Computed values

| formula | functional | remark | closest W separation at the energetically most favourable adsorption site [angstrom] | height above the topmost atom of the clean surface at the most stable adsorption site [angstrom] | net atomic charge from Bader analysis at the most stable site [e] | magnitude of the Hirshfeld atomic spin population N↑ − N↓ of the adatom at the minimum-energy site [μB] |
|---|---|---|---|---|---|---|
| single Mg adatom on the W(100) surface | r2SCAN+rVV10 | the slab's magnetism may be an artefact | 2.87 | 1.84 | 1.14 | 0.00 |